First-principles data

RPBE run on diffusion of the Si vacancy along the coincidence interface of tetragonal MoSi2(110) with Ru(0001), 7:19 surface cells in registry, relative rotation 4.2°, ruthenium strained by 1.6% and 1.3% (remark: the same calculation in r2SCAN missed its lab check; an idealized interface) finished: migration barrier Em, [-111] direction = 0.94 eV, in-plane hopping barrier perpendicular to [-111] = 0.94 eV, excess migration barrier over bulk for the easiest direction = 0.41 eV, migration barrier in the easiest direction minus the bulk's, plus the segregation energy = -0.72 eV
RPBE on r2SCAN geometries run on cubic CoSi2 (cobalt disilicide) in Fm-3m, interstitial copper (Cu_i) diffusion (remark: not checked against measurements; a lower, disordered structure isn't counted) finished: 3D migration barrier = 2.64 eV, E_sol of Cu at the highest saddle point (μ_Cu = E_bulk) = 3.37 eV, relative energy of the true interstitial configuration, referenced to the most stable configuration with the atom on a host site = 0.20 eV, direct interstitial hopping barrier (no intermediate substitutional configuration) = 3.79 eV
r²SCAN run on hexagonal Ti5Si3 (pentatitanium trisilicide) in P63/mcm, interstitial sodium (Na_i) diffusion (remark: not checked against measurements) finished: activation energy for migration in the [001] direction = 0.62 eV, upper bound on the migration barrier for three-dimensional diffusion = 4.16 eV, E_sol of Na at the highest saddle point (μ_Na = E_bulk) = 4.33 eV
r²SCAN run on Ta in Im-3m, Co migration by the vacancy mechanism, on Ta's site, paired with a vacancy of Ta (remark: not checked against measurements) finished: 3D migration barrier = 1.60 eV, E_saddle,max (solute hops) − E_min (solute–vacancy pair) = 1.60 eV, solute–vacancy binding enthalpy at 0 K (positive when the pair is bound) = 0.39 eV
RPBE on r2SCAN geometries run on tetragonal Nb4N3 in I4/mmm, interstitial copper (Cu_i) diffusion (remark: not checked against measurements; a lower path may be missing) finished: barrier to migration parallel to the (001) plane = 3.53 eV, upper bound on the migration barrier for three-dimensional diffusion = 4.91 eV, E_sol of Cu at the highest saddle point (μ_Cu = E_bulk) = 6.43 eV
PBEsol run on α-quartz silicon(IV) oxide, interstitial sulfur (S_i) diffusion, path: the lowest for long-range travel along one line, charge -2 (remark: not checked against measurements) finished: barrier height for migration = 0.52 eV
PBEsol on r2SCAN geometries run on TaSi2 in P6222, Ag migration by the vacancy mechanism, on Si's site, paired with a vacancy of Si (remark: not checked against measurements; activation energies built on it missed their lab check) finished: activation energy for migration in the [001] direction = 0.89 eV, upper bound on the migration barrier for three-dimensional diffusion = 1.11 eV, E_saddle,max (solute hops) − E_min (solute–vacancy pair) = 0.71 eV
PBEsol run on rock-salt TaC in Fm-3m, O migration by the interstitial mechanism, path: the lowest for long-range travel (remark: not checked against measurements) finished: barrier height for migration = 0.87 eV, migration volume ΔVm = ∂Em/∂P = -0.7 Å³, strain derivative of the migration barrier for biaxial strain in the (001) plane (tensile positive) = 25 meV/%, change in migration barrier per unit tensile strain, uniaxial stress along [100] = 11 meV/%